When Be₄Se₃O (space group P4̄3m, cubic) (ε_[110] = -1%, uniaxial) is calculated with r2SCAN, the static dielectric constant is 10.
We ran r2SCAN on hexagonal perovskite Ba₅Ta₄O₁₅ (+1% (0001) biaxial strain) and found that its static dielectric constant is 48. In experiments on unstrained Ba5Ta4O15 (P-3m1), the static permittivity is 28 (ceramic, at 5.55 GHz).
We ran r2SCAN on Ga₂O₃ (space group R3̄, rhombohedral) (under an applied pressure of 3 GPa) and found that its static dielectric constant is 14. Experiment gives Ga2O3 (C2/m) at ambient pressure a static permittivity of 10 (approximate).
We ran r2SCAN on La₂S₃ (space group R3̄, rhombohedral) and found that its static dielectric constant is 14. Experimentally, La2S3 (phase not stated) has a static permittivity of 19.6 (at 1 kHz).